{"formula": "monoclinic HfO2", "case": "cadmium incorporated on the hafnium sublattice (CdHf), net spin 0 μB at charge 0 and 1 μB at charge -1", "xc": "DD-r2SCAN", "remark": "a lower electronic state was found; one charge is never the lowest (negative U); such values missed their lab check", "relaxation energy (charge 0, from the geometry of charge -1) [eV]": 2.44}